rhombohedral HfZrTaS$_6$ (No. 146) by HSE06+D3(BJ) => density of states within about 0.2 eV of the Fermi energy 0.303 states/eV per atom
orthorhombic Ni$_5$Cu$_3$ (No. 65) by MACE-MPA-0 (machine-learned potential) => lowest optical-branch frequency at the BZ center (negative for an imaginary mode) 124.4 1/cm